Computed values

rev-vdW-DF2 gives the reaction Ru(acac)* → Ru(CH3C(O)CC(CH3)O)* + H* on Ru/Si-terminated CsCl-type RuSi(110) (acac: acetylacetonate) (remark: this method puts whole depositions too far uphill) a reaction energy at infinite separation of the adsorbed species of 0.10 eV.
r2SCAN+rVV10 predicts that a neutral C atom on Si's site in clean Si(001)-2×1, calculated in a cell of four dimers (1.18 nm² supercell) has a change in the cell's outward dipole (with C in the top atomic layer, from the slab with C in the ninth atomic layer) of 0.07 e Å, a change in the cell's outward dipole (with C in the second atomic layer, from the slab with C in the ninth atomic layer) of -0.02 e Å, a change in the cell's outward dipole (with C in the third atomic layer (between the dimer rows), from the slab with C in the ninth atomic layer) of 0.04 e Å, a change in the cell's outward dipole (with C in the third atomic layer (under a dimer row), from the slab with C in the ninth atomic layer) of -0.02 e Å, a change in the cell's outward dipole (with C in the fourth atomic layer (between the dimer rows), from the slab with C in the ninth atomic layer) of -0.02 e Å and a change in the cell's outward dipole (with C in the fourth atomic layer (under a dimer row), from the slab with C in the ninth atomic layer) of 0.02 e Å.
scalar-relativistic PBE0 gives the Al–Re pair (neutral atoms, isolated) (vs. E$_{cm}$, classical scattering on the repulsive part of V(r), lowest state found) (remark: not checked against measurements) a transport cross section at 100 eV of 3.89 Å², a transport cross section at 300 eV of 2.36 Å², a transport cross section at 1000 eV of 1.22 Å² and a transport cross section at 3000 eV of 0.615 Å².
PBEsol + Boltzmann transport with a constant mean free path predicts that cubic CsHgCl3 (Pm-3m) (r2SCAN structure) (remark: the same calculation in r2SCAN missed its lab check; without dispersion, so weakly bound layers or chains may lie too far apart; its Fermi surface is small, so slight doping could change this greatly; it has a gap, or nearly one, in some functional, so may be no metal; may not be converged) has an ordinary R$_H$ (295 K, B → 0) of 77.4 ×10⁻¹⁰ m³/C.
ωB97M-V//PBE0-D3(BJ) predicts that the gas-phase reaction Mo(NEtMe)5 → MoH(NEtMe)4 + MeN=CHMe (remark: not checked against measurements) has a one-step enthalpic barrier at 298 K of 115.8 kJ mol⁻¹, an activation Gibbs energy ΔG‡ at 298 K and 1 bar for a single step of 122 kJ mol⁻¹, an activation Gibbs energy ΔG‡ at 500 K and 1 bar for a single step of 124 kJ mol⁻¹ and an activation Gibbs energy ΔG‡ at 700 K and 1 bar for a single step of 126 kJ mol⁻¹.
PBE0-D3(BJ)//ωB97X-D3(BJ) gives the gas-phase dissociative ionization e⁻ + BH2(NEt2) → BH2 + NEt2⁺ (rearranged) + 2 e⁻ (remark: not checked against measurements) a thermochemical threshold E$_{th}$(0 K) of 10.61 eV.
ωB97M-V/SMD//B3LYP-D4 predicts that the aqueous Si(OH)$_3$-H + H2O reaction (Si-H cleavage) (3 additional explicit water molecules, pure water, associative pathway, not the lowest one found) (remark: this method missed its lab check) has a Gibbs energy of activation at 25 °C taken as the largest increase from the reactants or any preceding minimum of 109.8 kJ mol⁻¹.
ωB97M-V//r2SCAN+rVV10 gives the ligand transfer O* + SF4 → O-SF3* + F*, which hands F to a top Y atom (originally bonded to 5 O) on bare bixbyite Y$_2$O$_3$(111) surface (1.94 nm² surface cell) (remark: not checked against measurements; the ligand ends on another atom) an E$_{rxn}$ at the lowest-energy site found, separated reactants → product of -4.06 eV.
DLPNO-CCSD(T)/CBS//B3LYP-D4 plus ωB97M-V/SMD solvation with no outer waters gives the aqueous equilibrium [VO(O2)(OH)(H2O)3] + H2O2 ⇌ [VO(HO2)(O2)(H2O)] + 3 H2O (ligand, in any protonation state: peroxide) (remark: not checked against measurements, and ωB97M-V/SMD's mean absolute error on binding constants is 8.1 log units) a log_10 K (25 °C) of 7.6.
PBE0-D3(BJ)/SMD//B3LYP-D4 gives the aqueous cleavage of the Si-O bond of Si(CH(CH3)2)(OH)2-OSiH3 (a cluster model of a low-k film or a silane's monolayer) by acid hydrolysis with H3O⁺ (3 additional explicit H₂O, etchant at 1 mol L⁻¹, associative reaction path) (remark: this method missed its lab check; the change with temperature is unreliable; probably too high, as the hydronium must stay beside the bond) a log10 of the reaction rate per bond in 1/s from the Eyring equation at 80 °C with 1 M etchant of -3.1 and a log10 of the reaction rate per bond in 1/s from the Eyring equation at 160 °C with 1 M etchant of -2.0.
ωB97X-D3(BJ) gives gaseous HfEt⁺ (singlet, rearranged, cation of: ethylhafnium) a Hf-C distance (min.) of 2.088 Å.
harmonic transition-state theory on RPBE//rev-vdW-DF2 predicts that Br atom transfer from adsorbed SiH$_2$Br$_2$ to the Si-terminated TaSi$_2$(10-12) surface, leaving SiH$_2$Br* (remark: it probably has a faster way to split) has a log10 of the forward rate coefficient in s⁻¹ at 200 °C of 10.9, a log10 of the forward rate coefficient in s⁻¹ at 300 °C of 11.2, a log10 of the forward rate coefficient in s⁻¹ at 400 °C of 11.4, a log10 of the backward rate constant in site⁻¹ s⁻¹ at 300 °C and unit coverages of 5.7 and a base-10 logarithm of the reactive sticking coefficient at 300 °C of -5.8.